Calculated properties

PBEsol predicts that I substituting for S in Ag2Al2SSe3 (C2) (1 in 4) has an energy of substitution of 2.1 eV.

PET-MAD-S 1.6 (machine-learned potential) predicts that a neutral Y monovacancy in Y₃AgIn₅ intermetallic (P31m, no. 157) (pure-element reservoirs, 27-atom supercell) has a formation energy E_f of 2.7 eV.

HSE06 predicts that Fe2Co3Pt5 (P4/mmm) (remark: doubtful: it includes the strain energy of another functional's geometry) has a formation energy of -0.5 eV per atom.

HSE06 gives a Si-on-B substitution (site 2 of 2) in LiZnBO₃ (P1̄, no. 2) (substituted fraction x = 1/8) (remark: doubtful: it includes the strain energy of another functional's geometry) an energy of substitution of 1.8 eV.

PET-OMAD-S (machine-learned potential) predicts that Li₃Ag₆Au₂ intermetallic (C2/m, no. 12) has a volume of 16 Å3/atom.

r2SCAN predicts that a neutral Ga antisite on the Pt site in Zr₄PtGa₃ intermetallic (Pmm2, no. 25) (pure-element reservoirs, 32-atom supercell) has a formation energy E_f of 0.9 eV.

r2SCAN+rVV10 gives a two-dimensional structure of VOBr₂ (vanadium oxydibromide) (Immm, no. 71) (3 monolayers) an electron affinity of 6.4 eV.

r2SCAN+D3(BJ) predicts that Ca2HfThBr12 (Pmm2) has a volume of 28 Å3/atom.

r2SCAN predicts that La₂YNi₂B₂N₃ (100) (I4/mmm, no. 139) (slab thickness = 3.6 Å) has a surface formation energy of 1.5 J/m².

r2SCAN gives a neutral Tc monovacancy in technetium silicide (TcSi) (P2₁3, no. 198) (cell size N_atoms = 32) a near-Fermi-level density of states (DOS, window half-width ≈ 0.4 eV) of 0.657 states/eV per atom.

r2SCAN gives neutral C in an interstitial position in strontium gold zinc germanide (Sr₂Au₄ZnGe₃) (P4̄m2, no. 115) (cell size N_atoms = 30) a max. displacement of host atoms of 0.525 angstrom.

r2SCAN gives fluorite protactinium dioxide (110) (slab thickness = 7.6 Å) a surface formation energy of 1.5 J/m².

r2SCAN gives a neutral Tl monovacancy in CaTl₃ intermetallic (Pm3̄m, no. 221) (cell size N_atoms = 32) (remark: doubtful) a near-Fermi-level density of states (DOS, window half-width ≈ 0.4 eV) of 0.580 states/eV per atom.

r2SCAN predicts that the (100) face of potassium lanthanum niobium oxide (KLaNb₂O₆) (I4̄2m, no. 121) (slab thickness = 11.3 Å) has a computed E_gap of 0.0 eV.

PBEsol predicts that Ti₂Ir₁₃Rh intermetallic (Cm, no. 8) (short dopant–dopant distance) has a near-Fermi-level density of states (DOS, window half-width ≈ 0.4 eV) of 0.757 states/eV per atom and a binding energy Eb of the defect pair (negative for attraction) of 0.011 eV.

r2SCAN gives Cu6AuSn (P-6m2) a formation energy of 0.0 eV per atom.